DFT results

rev-vdW-DF2 gives adsorbed cyclo-CCCHCHCHCH on the (211) surface of iridium (remark: this method missed its lab check) a formation energy (against CH4(g) and H2(g)) of 5.37 eV.

HSE06 (relaxed in HSE06) gives a substitutional chlorine impurity (Cl_O) in an amorphous oxide of In and Zn in the atomic ratio 1:1 (O site originally coordinated by three In at 2.08, 2.12 and 2.15 Å, Fermi level at the CBM, relative to ½Cl2 and ½O2) (remark: a learned potential made the glass; not checked against measurements; one site in one model; may include the glass's own relaxation; includes a lasting rearrangement of the glass) a formation energy (charge +1) of 1.32 eV.

r2SCAN+rVV10//rev-vdW-DF2 gives CH2CH surface species on a RuAl(100) slab with aluminum termination (remark: the same calculation in rev-vdW-DF2 missed its lab check) a formation energy (against CH4(g) and H2(g)) of 2.54 eV.

rev-vdW-DF2 gives Mo(CH3NCH2)(N(CH3)2) adsorbed on Mo(321) (remark: this method missed its lab check) a formation energy (against Mo(s), CH4(g), NH3(g) and H2(g)) of 1.23 eV.